Simulation summary

[AM05] cubic caesium lead bromide, +2% biaxial strain parallel to (111): calculated direct gap E_g,dir = 1.613 eV